First-principles data

Crystal, Symmetry, System, Functional, Remark, Isotropic hf interaction constant a of ⁶⁹Ga [MHz], ⁶⁹Ga anisotropic hyperfine parameter b (A∥ = a + 2b) [MHz]
monoclinic indium gallium zinc oxide, "P2/m, no. 10", "Si_{Ga}-V_{Zn} complex, Ga and Zn ordered in rows, charge 0, spin 1/2, about C1 symmetry, nucleus: Ga with 4 O at 1.83 to 1.88 Å, 2.45 Å from the atom with the most spin", r2SCAN on HSE06 geometries, this charge is never the stable one; the isotropic part lacks core polarization; in a test radical the isotropic part was over 25% off the all-electron value, -49.9, 0.85
gallium(III) nitride, -, "Cu_{Ga} center, charge +1, spin 3/2, about C3v symmetry, nucleus: Ga with 4 N at 1.94 to 1.96 Å, 5.2 Å from the atom with the most spin", r2SCAN on HSE06 geometries, the isotropic part lacks core polarization; in a test radical the isotropic part was over 25% off the all-electron value, -4.16, -0.08